At the RPBE level, a single Si adatom on the mixed Si–W-terminated C11b WSi2(110) surface (ideal bulk termination) (remark: not checked against measurements; this ideal face wouldn't be stable in equilibrium; may not be converged with the cell's size) shows a ΔE_f^eff vs. stoichiometric bulk at 300 °C of -0.53 eV.